First-principles data

Measurements on K3Sb (phase not stated) find an ionisation energy of 2.6 eV (film, photoelectric threshold energy, photoemission threshold).
Task: estimate the r2SCAN+rVV10 result for the (110) surface of cubic K3Sb in Fm-3m (ending in K3Sb over K3Sb, from the bulk band edges).
Answer: E_vac − E_VBM 3.1 eV

Task: estimate the HSE06 result for monoclinic Cu2ZnSiTeS3(110) surface in Cm, No. 8 (terminated by half a layer of Zn over Te, from the bulk band edges).
Answer: electron affinity 3.0 eV

Task: estimate the r2SCAN result for trigonal Ba7Al13(0001) surface in P-3m1, No. 164 (terminated by Al over Ba).
Answer: vacuum work function 2.9 eV

Q: What does r2SCAN with HSE06 band edges give for Li on Zr's site in ZrO2 in P42/nmc?
A: The (2+/-) CTL above the VBM is 1.26 eV, the (2+/-) CTL below the CBM is 4.44 eV, the (-/3-) CTL above the VBM is 1.70 eV and the (-/3-) CTL below the CBM is 4.01 eV.

Q: What does HSE06 give for the Y–Sr complex (Y_Hf–Sr_Hf) in monoclinic hafnium oxide (remark: the host may rearrange around Sr_Hf–Y_Hf(0))?
A: The μ_spin(q = 0) is 1 μ_B.

Task: estimate the HSE06 result for orthorhombic tungsten trioxide(001) surface in Pbcm, No. 57 (terminated by half a layer of O over WO2, from the bulk band edges).
Answer: E_vac − E_VBM 8.6 eV

Task: estimate the r2SCAN with HSE06 band edges result for Cr on Cu's site in SrCu2GeS4 in P3221.
Answer: number of unpaired electrons (q = +1) 4 and number of unpaired electrons (q = 0) 5

Q: What does r2SCAN with HSE06 band edges give for a Ca vacancy defect (Vac_Ca) in tetragonal barium calcium tungstate in I4/m, No. 87?
A: The number of unpaired electrons (q = +4) is 0.00, the number of unpaired electrons (q = +3) is 1 and the number of unpaired electrons (q = -2) is 0.00.

Task: estimate the r2SCAN with HSE06 band edges result for O on P's site in ZnSnP14 in Pnma (site 8d at 0.14 0.05 0.12, in the growth that favours it most).
Answer: defect formation energy with E_F halfway between the VBM and CBM 1.78 eV

Q: What does r2SCAN with HSE06 band edges give for H at an interstitial site (H_i) in orthorhombic perovskite barium titanate (at the allowed chemical potentials that minimize its formation energy) (remark: further charges may be stable; By its imaginary polar vibration the perfect crystal would distort at 0 K, and these numbers are for the undistorted form)?
A: The formation energy (charge +1, Fermi level at VBM) is -1.39 eV, the formation energy (charge 0, Fermi level at VBM) is 2.11 eV and the formation energy (charge -1, Fermi level at VBM) is 6.66 eV.

Q: What does PBE0 give for a silicon–oxygen divacancy (Vac_Si–Vac_O) in alpha-quartz silica?
A: The complex binding energy for Vac_O^0 + Vac_Si^0 → (Vac_O–Vac_Si)^0 (energy released on pairing) is 4.97 eV and the complex binding energy for Vac_O^0 + Vac_Si^- → (Vac_O–Vac_Si)^- (energy released on pairing) is 5.49 eV.

Q: What does r2SCAN give for the (101) surface of ScPtGe in Pnma (ending in Sc2PtGe over Pt)?
A: The half the trace of the surface stress tensor (tensile positive) is 0.8 N/m.

Task: estimate the r2SCAN result for tetragonal SmPd2Ge2(103) surface in I4/mmm, No. 139 (terminated by Pd over Ge).
Answer: vacuum work function 4.1 eV

Q: What does r2SCAN give for the (10-1) surface of two-layer pseudowollastonite (calcium metasilicate) (terminated by O over Ca)?
A: The change in distance of the outermost O atoms from the slab midplane on relaxation is -0.16 Å.

Q: What does HSE06 give for the vacancy–Be complex (Vac_N–Be_Al) in wurtzite aluminum nitride in P63mc, No. 186?
A: The μ_spin(q = +2) is 0 μ_B, the μ_spin(q = +1) is 1 μ_B, the μ_spin(q = 0) is 0 μ_B and the μ_spin(q = -1) is 1 μ_B.

Q: What does r2SCAN+U give for a neutral K vacancy defect (Vac_K) in perovskite potassium nickel trifluoride (potassium-rich environment)?
A: The formation energy is 6.4 eV.